amorphous In-Ga-Zn oxide (In:Ga:Zn = 1:3:6), Zn atom (neighbours O at 1.93, 1.93, 2.07 and 2.09 Å; nearest metal Zn at 2.71 Å; 3.06 Å from the defect) at interstitial H (charge +1; as a hydroxyl; nearest metals Zn at 2.5 Å, Ga at 2.7 Å, In at 2.8 Å, Zn at 3.0 Å and Zn at 3.1 Å) / DFT-r2SCAN (remark: not checked against measurements; a learned potential made the glass; without the cell's charged background, about 0.2 eV higher per unit of positive charge; with the core hole its sign may differ) / initial-state Zn 1s binding-energy shift (relative to its element's mean in the defect-free film) 0.69 eV / initial-state Zn 1s binding-energy shift (relative to the same atom without the defect) 0.43 eV
non-crystalline Ga-Zn oxide of metal composition Ga:Zn = 1:1, Zn atom (bonded to 4 O; 4.00 Å from the defect) at an O vacancy holding one H (charge +1; as H on metal; the missing O was bonded to 2 Ga and 2 Zn; nearest metals Ga at 1.8 Å, Ga at 2.1 Å, Zn at 2.4 Å, Zn at 2.4 Å and Zn at 3.5 Å) / DFT-r2SCAN (remark: not checked against measurements; a learned potential made the glass; without the cell's charged background, about 0.2 eV higher per unit of positive charge; with the core hole its sign may differ) / initial-state Zn 1s binding-energy shift (relative to its element's mean in the defect-free film) 0.37 eV / initial-state Zn 1s binding-energy shift (relative to the same atom without the defect) -0.04 eV
non-crystalline Ga-Zn oxide of metal composition Ga:Zn = 1:5, Zn atom (bonded to 4 O; 2.81 Å from the defect) at an O vacancy holding one H (charge +1; as H on metal; the missing O was bonded to 1 Ga and 3 Zn; nearest metals Zn at 1.9 Å, Ga at 2.0 Å, Zn at 2.0 Å, Zn at 2.4 Å and Zn at 3.1 Å) / DFT-r2SCAN (remark: not checked against measurements; a learned potential made the glass; without the cell's charged background, about 0.2 eV higher per unit of positive charge; with the core hole its sign may differ) / initial-state Zn 1s binding-energy shift (relative to its element's mean in the defect-free film) 0.15 eV / initial-state Zn 1s binding-energy shift (relative to the same atom without the defect) 0.07 eV
amorphous Ga-Zn oxide (Ga:Zn = 2:1), Zn atom (bonded to 3 O and 1 H; to 4 O without the defect; 2.06 Å from the defect) at an O vacancy holding one H (charge +1; as H on metal; the missing O was bonded to 2 Ga and 1 Zn; nearest metals Ga at 1.8 Å, Zn at 2.1 Å, Ga at 2.7 Å, Ga at 3.6 Å and Ga at 3.6 Å) / DFT-r2SCAN (remark: not checked against measurements; a learned potential made the glass; without the cell's charged background, about 0.2 eV higher per unit of positive charge; with the core hole its sign may differ) / initial-state Zn 1s binding-energy shift (relative to its element's mean in the defect-free film) 0.08 eV / initial-state Zn 1s binding-energy shift (relative to the same atom without the defect) 0.71 eV
amorphous InGaZnO_x (In/Ga/Zn molar ratio 2/1/3), Zn atom (neighbours O at 1.92, 1.98 and 2.01 Å; H at 1.75 Å; nearest metal Zn at 2.68 Å; 1.75 Å from the defect) at an O vacancy holding one H (charge -1; as H on metal; the missing O was bonded to 1 In and 3 Zn; nearest metals Zn at 2.0 Å, Zn at 2.2 Å, In at 2.2 Å, Zn at 2.4 Å and Zn at 3.2 Å) / DFT-r2SCAN (remark: not checked against measurements; a learned potential made the glass; it may ionize in a larger cell; metals trap two of the electrons, and in HSE06 such forms are almost never as stable as charge +1; without the cell's charged background, about 0.2 eV higher per unit of positive charge; with the core hole its sign may differ) / initial-state Zn 1s binding-energy shift (relative to its element's mean in the defect-free film) 0.39 eV / initial-state Zn 1s binding-energy shift (relative to the same atom without the defect) 0.81 eV
amorphous InGaZnO_x (In/Ga/Zn molar ratio 1/2/1), Zn atom (neighbours O at 1.92, 1.95 and 2.02 Å; H at 1.80 and 1.89 Å; nearest metal Ga at 3.11 Å; 1.79 Å from the defect) at an O vacancy holding two H (charge 0; as two H on metals; the missing O was bonded to 1 In, 1 Ga and 1 Zn; nearest metals Zn at 1.8 Å, Ga at 2.1 Å, In at 2.6 Å, Ga at 3.1 Å and Ga at 3.2 Å) / DFT-r2SCAN (remark: not checked against measurements; a learned potential made the glass; with the core hole its sign may differ) / initial-state Zn 1s binding-energy shift (relative to its element's mean in the defect-free film) 0.33 eV / initial-state Zn 1s binding-energy shift (relative to the same atom without the defect) 0.78 eV
am-InGaZnO4, Zn atom (bonded to 4 O; 3.33 Å from the defect) at an O vacancy with one H 4.2 Å away (charge -1; as H on metal; the missing O was bonded to 2 In, 1 Ga and 1 Zn; the metals nearest to the vacant site are In at 1.6 Å, In at 2.0 Å, Zn at 2.2 Å, Ga at 3.3 Å and Ga at 3.4 Å) / DFT-r2SCAN (remark: not checked against measurements; a learned potential made the glass; metals trap two of the electrons, and in HSE06 such forms are almost never as stable as charge +1; without the cell's charged background, about 0.2 eV higher per unit of positive charge; with the core hole its sign may differ) / initial-state Zn 1s binding-energy shift (relative to its element's mean in the defect-free film) 0.13 eV / initial-state Zn 1s binding-energy shift (relative to the same atom without the defect) 0.26 eV
amorphous InGaZnO_x (In/Ga/Zn molar ratio 3/2/1), Zn atom (bonded to 5 O; 3.86 Å from the defect) at interstitial H (charge +1; as a hydroxyl; nearest metals In at 2.3 Å, In at 2.5 Å, In at 2.6 Å, Zn at 2.7 Å and In at 2.8 Å) / DFT-r2SCAN (remark: not checked against measurements; a learned potential made the glass; without the cell's charged background, about 0.2 eV higher per unit of positive charge; with the core hole its sign may differ) / initial-state Zn 1s binding-energy shift (relative to its element's mean in the defect-free film) 0.15 eV / initial-state Zn 1s binding-energy shift (relative to the same atom without the defect) 0.04 eV
non-crystalline In-Zn oxide of metal composition In:Zn = 1:1, Zn atom (bonded to 4 O; 3.62 Å from the defect) at interstitial H (charge -1; as H on metal; nearest metals In at 1.8 Å, In at 1.9 Å, Zn at 2.9 Å, Zn at 3.0 Å and Zn at 3.2 Å) / DFT-r2SCAN (remark: not checked against measurements; a learned potential made the glass; usually not the lowest form at this charge; without the cell's charged background, about 0.2 eV higher per unit of positive charge; with the core hole its sign may differ) / initial-state Zn 1s binding-energy shift (relative to its element's mean in the defect-free film) 0.00 eV / initial-state Zn 1s binding-energy shift (relative to the same atom without the defect) -0.09 eV
amorphous Ga-Zn oxide (Ga:Zn = 1:2), Zn atom (with a share of the trapped electrons; neighbours O at 1.99, 1.99 and 2.02 Å; nearest metal Zn at 2.43 Å; 1.76 Å from the defect) at an O vacancy holding one H (charge -1; as H on metal; the missing O was bonded to 4 Zn; nearest metals Zn at 1.8 Å, Zn at 1.8 Å, Zn at 2.0 Å, Zn at 2.2 Å and Ga at 3.1 Å) / DFT-r2SCAN (remark: not checked against measurements; a learned potential made the glass; it may ionize in a larger cell; metals trap two of the electrons, and in HSE06 such forms are almost never as stable as charge +1; without the cell's charged background, about 0.2 eV higher per unit of positive charge; with the core hole its sign may differ) / initial-state Zn 1s binding-energy shift (relative to its element's mean in the defect-free film) 0.25 eV / initial-state Zn 1s binding-energy shift (relative to the same atom without the defect) 0.39 eV
amorphous InGaZnO_x (In/Ga/Zn molar ratio 1/3/2), Zn atom (bonded to 4 O; 3.50 Å from the defect) (the lower in shift of 2 such) at an O vacancy with one H 3.8 Å away (charge -1; as H on metal; the missing O was bonded to 3 Ga; the metals nearest to the vacant site are Ga at 1.4 Å, In at 2.1 Å, Zn at 2.4 Å, Ga at 3.3 Å and Ga at 3.4 Å) / DFT-r2SCAN (remark: not checked against measurements; a learned potential made the glass; metals trap two of the electrons, and in HSE06 such forms are almost never as stable as charge +1; without the cell's charged background, about 0.2 eV higher per unit of positive charge; with the core hole its sign may differ) / initial-state Zn 1s binding-energy shift (relative to its element's mean in the defect-free film) -0.29 eV / initial-state Zn 1s binding-energy shift (relative to the same atom without the defect) -0.04 eV
non-crystalline In-Zn oxide of metal composition In:Zn = 1:3, Zn atom (bonded to 4 O; 3.40 Å from the defect) at an O vacancy holding one H (charge -1; as H on metal; the missing O was bonded to 1 In and 3 Zn; nearest metals Zn at 1.5 Å, Zn at 1.9 Å, In at 2.2 Å, Zn at 2.7 Å and Zn at 2.9 Å) / DFT-r2SCAN (remark: not checked against measurements; a learned potential made the glass; it may ionize in a larger cell; metals trap two of the electrons, and in HSE06 such forms are almost never as stable as charge +1; without the cell's charged background, about 0.2 eV higher per unit of positive charge; with the core hole its sign may differ) / initial-state Zn 1s binding-energy shift (relative to its element's mean in the defect-free film) 0.02 eV / initial-state Zn 1s binding-energy shift (relative to the same atom without the defect) -0.36 eV
non-crystalline In-Zn oxide of metal composition In:Zn = 1:2, Zn atom (bonded to 5 O; 3.23 Å from the defect) at an O vacancy (charge 0; the missing O was bonded to 2 In and 1 Zn; nearest metals In at 1.6 Å, Zn at 1.6 Å, In at 2.1 Å, Zn at 2.9 Å and Zn at 3.2 Å) / DFT-r2SCAN (remark: not checked against measurements; a learned potential made the glass; with the core hole its sign may differ) / initial-state Zn 1s binding-energy shift (relative to its element's mean in the defect-free film) -0.06 eV / initial-state Zn 1s binding-energy shift (relative to the same atom without the defect) -0.04 eV
amorphous InGaZnO_x (In/Ga/Zn molar ratio 1/1/4), Zn atom (bonded to 4 O; 2.97 Å from the defect) at an O vacancy holding two H (charge 0; as two H on metals; the missing O was bonded to 2 In and 2 Zn; nearest metals In at 2.0 Å, Zn at 2.1 Å, Zn at 2.2 Å, In at 2.9 Å and Ga at 3.1 Å) / DFT-r2SCAN (remark: not checked against measurements; a learned potential made the glass; with the core hole its sign may differ) / initial-state Zn 1s binding-energy shift (relative to its element's mean in the defect-free film) -0.02 eV / initial-state Zn 1s binding-energy shift (relative to the same atom without the defect) 0.05 eV
amorphous In-Ga-Zn oxide (In:Ga:Zn = 5:1:6), Zn atom (neighbours O at 1.97, 2.00 and 2.15 Å; H at 1.60 Å; nearest metal Zn at 2.77 Å; 1.6 Å from the defect) at interstitial H (charge -1; as H on metal; nearest metals Zn at 1.6 Å, Zn at 1.7 Å, In at 3.1 Å, In at 3.4 Å and Zn at 3.4 Å) / DFT-r2SCAN (remark: not checked against measurements; a learned potential made the glass; usually not the lowest form at this charge; includes a lasting rearrangement of the glass; without the cell's charged background, about 0.2 eV higher per unit of positive charge; with the core hole its sign may differ) / initial-state Zn 1s binding-energy shift (relative to its element's mean in the defect-free film) 0.89 eV / initial-state Zn 1s binding-energy shift (relative to the same atom without the defect) 0.28 eV
amorphous In-Zn oxide (In:Zn = 2:1), Zn atom (bonded to 5 O; 3.31 Å from the defect) at an O vacancy holding one H (charge -1; as H on metal; the missing O was bonded to 3 In; nearest metals In at 1.7 Å, In at 2.3 Å, In at 2.5 Å, In at 3.0 Å and In at 3.0 Å) / DFT-r2SCAN (remark: not checked against measurements; a learned potential made the glass; the structure isn't a minimum in HSE06; it may ionize in a larger cell; metals trap two of the electrons, and in HSE06 such forms are almost never as stable as charge +1; without the cell's charged background, about 0.2 eV higher per unit of positive charge; with the core hole its sign may differ) / initial-state Zn 1s binding-energy shift (relative to its element's mean in the defect-free film) 0.05 eV / initial-state Zn 1s binding-energy shift (relative to the same atom without the defect) -0.04 eV